Calculated properties

cubic AlPt3, uniaxially strained by -2.25% along [111] by MACE-MPA-0 (machine-learned potential) => energy relative to the unstrained cell 7.381 meV/atom, uniaxial stress, positive in tension -6.978 GPa
Cd2SiS4 (I-42m), +2% uniaxial strain along [100] by LDA => energy relative to the unstrained cell 0.776 meV/atom, uniaxial stress, positive in tension 0.608 GPa
shcherbinaite (V2O5), biaxial ε∥ = +1%, (001) plane by GGA-PBEsol => energy relative to the unstrained cell 1.935 meV/atom, mean in-plane stress, positive in tension 2.505 GPa
cristobalite-type BAsO4 (I-4), biaxial ε∥ = +1.2%, (110) plane by PET-MAD-S 1.6 (machine-learned potential) => energy relative to the unstrained cell 1.399 meV/atom, mean in-plane stress, positive in tension 1.599 GPa
HgBe3S2Se2 (Pmm2), +1.6% biaxial strain in the (001) plane by GGA-PBEsol => energy relative to the unstrained cell 3.100 meV/atom, mean in-plane stress, positive in tension 1.699 GPa
GeS2 (I-42d), biaxial ε∥ = +3%, (001) plane by GGA-PBEsol => energy relative to the unstrained cell 1.200 meV/atom, mean in-plane stress, positive in tension 0.433 GPa
Zn3Cd3S2Te4 (Cm), (001) biaxial strain, ε∥ = +1.5%, ε⊥ = 0 by r²SCAN => energy relative to the unstrained cell 4.410 meV/atom, mean in-plane stress, positive in tension 1.592 GPa
Ge3Si (P-4m2), uniaxially strained by +3% along [001] by GFN1-xTB (tight binding) => energy relative to the unstrained cell 4.871 meV/atom, uniaxial stress, positive in tension 2.236 GPa
TlRb3Cl4 (I4/mmm), biaxial ε∥ = -1.5%, (100) plane by GGA-PBEsol => energy relative to the unstrained cell 2.382 meV/atom, mean in-plane stress, positive in tension -0.784 GPa
MgSe (P4_2/mnm), shear strain of +3.38% between the [001] and [110] directions by r2SCAN+rVV10 => energy relative to the unstrained cell 1.386 meV/atom, shear stress 0.490 GPa
SnCdAs2 (P-4m2), biaxial ε∥ = +2.4%, (001) plane by PET-OMat-S (machine-learned potential) => energy relative to the unstrained cell 4.544 meV/atom, mean in-plane stress, positive in tension 0.956 GPa
Li2RbCsI4 (Imm2), biaxial ε∥ = -2%, (100) plane by GGA-PBEsol => energy relative to the unstrained cell 2.315 meV/atom, mean in-plane stress, positive in tension -0.475 GPa
delafossite LaCuO2 (R-3m), +2.4% biaxial strain in the (0001) plane by PBEsol+U => energy relative to the unstrained cell 10.45 meV/atom, mean in-plane stress, positive in tension 4.006 GPa
laitakarite (Bi4Se3), uniaxially strained by -4.5% along [1-100] by GFN1-xTB (tight binding) => energy relative to the unstrained cell 8.822 meV/atom, uniaxial stress, positive in tension -2.186 GPa
NbAlO4 (Cmmm), uniaxially strained by -1.5% along [100] by GGA-PBEsol => energy relative to the unstrained cell 4.548 meV/atom, uniaxial stress, positive in tension -9.082 GPa
K2NiF4-type Ca2SiO4, uniaxially strained by +0.8% along [110] by r²SCAN => energy relative to the unstrained cell 0.641 meV/atom, uniaxial stress, positive in tension 2.397 GPa
RbNbSe3 (Cmc21), -1% biaxial strain in the (001) plane by GGA-PBEsol => energy relative to the unstrained cell 0.774 meV/atom, mean in-plane stress, positive in tension -0.459 GPa
InY2RbS4 (P-6m2), biaxial ε∥ = -2%, (11-20) plane by GGA-PBEsol => energy relative to the unstrained cell 6.082 meV/atom, mean in-plane stress, positive in tension -1.925 GPa
AlGaSSe2 (Cc), biaxial ε∥ = -4.5%, (001) plane by OFR2 => energy relative to the unstrained cell 34.79 meV/atom, mean in-plane stress, positive in tension -5.531 GPa
rock salt TaC (Fm-3m), uniaxially strained by +3% along [110] by r2SCAN+SOC (remark: doubtful) => energy relative to the unstrained cell 14.04 meV/atom
rock-salt InN (Fm-3m), -2.4% biaxial strain in the (110) plane by LDA => energy relative to the unstrained cell 18.66 meV/atom, mean in-plane stress, positive in tension -10.14 GPa
HgMgO2 (R-3m), uniaxially strained by +1.2% along [0001] by rev-vdW-DF2 => energy relative to the unstrained cell 2.187 meV/atom, uniaxial stress, positive in tension 4.455 GPa
LaInO3 (P63/mmc), -2% uniaxial strain along [11-20] by MACE-MPA-0+D3(BJ) (machine-learned potential) => energy relative to the unstrained cell 2.450 meV/atom, uniaxial stress, positive in tension -2.472 GPa
InTaO4 (Cmmm), +2% uniaxial strain along [100], other dimensions held by GGA-PBEsol => energy relative to the unstrained cell 6.692 meV/atom, uniaxial stress, positive in tension 8.958 GPa
CsMg4PAs2 (P4/mmm), -2% biaxial strain in the (100) plane by r2SCAN+SOC => energy relative to the unstrained cell 5.047 meV/atom, mean in-plane stress, positive in tension -1.590 GPa
rock salt BaO, (001) biaxial strain, ε∥ = +2.4%, ε⊥ = 0 by optB88-vdW => energy relative to the unstrained cell 12.63 meV/atom, mean in-plane stress, positive in tension 3.613 GPa
Ca4AsP11 (P1), (100) biaxial strain, ε∥ = +2%, ε⊥ = 0 by r²SCAN => energy relative to the unstrained cell 5.430 meV/atom, mean in-plane stress, positive in tension 1.875 GPa
B2NP (P-4m2), (110) biaxial strain, ε∥ = +2.4%, ε⊥ = 0 by PET-OMat-S (machine-learned potential) => energy relative to the unstrained cell 16.75 meV/atom, mean in-plane stress, positive in tension 12.37 GPa
BiLiS2 (R-3m), biaxial ε∥ = +0.75%, (0001) plane by r²SCAN => energy relative to the unstrained cell 0.769 meV/atom, mean in-plane stress, positive in tension 0.825 GPa
Al2PAs (R3m), biaxial ε∥ = +0.75%, (0001) plane by PET-OMat-S+D3(BJ) (machine-learned potential) => energy relative to the unstrained cell 1.339 meV/atom, mean in-plane stress, positive in tension 1.302 GPa
monoclinic ZrO2 (P2_1/c), -3.6% strain along the [010] axis, no transverse cell relaxation by rigid-ion Morse (force field) => energy relative to the unstrained cell 22.25 meV/atom, uniaxial stress, positive in tension -12.20 GPa
Tl2H2I3Br (Fmm2), biaxial ε∥ = +1%, (001) plane by PET-MAD-S 1.6 (machine-learned potential) => energy relative to the unstrained cell 0.567 meV/atom, mean in-plane stress, positive in tension 0.274 GPa